Cu3ZnAl2 (Imma)
functional: DFT-PBEsol
formation energy: -0.18 eV/atom

SnMgSi₂O₆ (R3), atomically thin sheet, 3-layer
functional: r2SCAN+rVV10
remark: doubtful
hole effective mass (harmonic mean over directions): 8.468 m₀

Al₄CaBaO₈ (Pm)
functional: SevenNet-0+D3(BJ) (machine-learned potential)
modulus of rigidity (Hill average): 55.83 GPa
isotropic Young's modulus in the Voigt–Reuss–Hill (VRH) scheme: 146.9 GPa
highest Gamma-point phonon wavenumber of the calculated cell: 698.8 1/cm
isotropic Poisson ratio (VRH): 0.316
longitudinal sound velocity vl (polycrystalline): 6.940 km s⁻¹
transverse elastic wave velocity in the polycrystal: 3.599 km s⁻¹

1T-TiTe2 (P-3m1), Ga substituting for Ti, 1 in 9
functional: HSE06+D3(BJ)
density of states within about 0.4 eV of the Fermi energy: 0.300 states/eV per atom

NbNiSi2 (P4/nmm), (100) surface, 8.9 Å film
functional: hybrid DFT (HSE06)
remark: doubtful
vacuum work function: 4.61 eV

Cu3Al2 (R-3m)
functional: DFT (r2SCAN)
cell volume per atom: 13.1 Å³/atom

Fe3InPb2 (Cmmm)
functional: hybrid DFT (HSE06)
net spin moment: 1.44 Bohr magnetons per atom

Ag₂Rb₂GeS₄ (C2/c), As_S (site 2 of 2), 1 out of 16
functional: HSE12
calculated E_LUMO − E_HOMO: 1.573 eV
total spin magnetic moment of the cell: 1 Bohr magnetons
largest local magnetic moment (spin contribution): 0.346 Bohr magnetons

majindeite (Mo₃Mg₂O₈)
functional: DFT (r2SCAN)
remark: doubtful: the cell's symmetry or starting geometry may have kept it from a lower structure
density of states within about 0.4 eV of the Fermi energy: 0.037 states/eV per atom

Ta₂TiGe₂ (P4/mbm)
functional: DFT-PBEsol
cell volume per atom: 16.0 Å³/atom

ZnIn2Se2S2 (Cmm2)
functional: B1WC
remark: doubtful: it includes the strain energy of another functional's geometry
ΔH_mix relative to ZnIn₂Se₄ (P4̄2m) and ZnIn₂S₄ (P4̄2m): 2.786 meV atom⁻¹

SrGe2I3Br3 (Cm)
functional: MS2
remark: doubtful: it includes the strain energy of another functional's geometry
ΔH_mix relative to SrGe₂Br₆ (C2/m) and SrGe₂I₆ (C2/m): 1.871 meV atom⁻¹